Simulation summary

| Compound | Symmetry | Theory | Calculated Eg [eV] |
|---|---|---|---|
| V2MoO8 | #35 | DFT-r2SCAN | 1.27 |